Calculated properties

crystal, symmetry, case, functional, remark, result
(100)-oriented Si₂CN₄ surface, Aea2, 8.3 Å thin film, DFT-PBE, -, avg. NN distance r_NN 1.482 Å; film thickness t from the outermost nuclear positions 6.821 Å; shortest interatomic contact 1.201 Å
O3-NaTiO2, R-3m, -, DFT-PBE, -, density of states within about 0.2 eV of the Fermi energy 0.534 states/eV per atom; average Fermi velocity 2.905 10⁵ m/s
SnPtS4, P2/m, -, GLLB-SC, -, conduction-band effective mass 0.49 mₑ
SnSiO₄, Cmmm, -, DFT-PBE, doubtful: it includes the strain energy of another functional's geometry, formation energy -1.86 eV per atom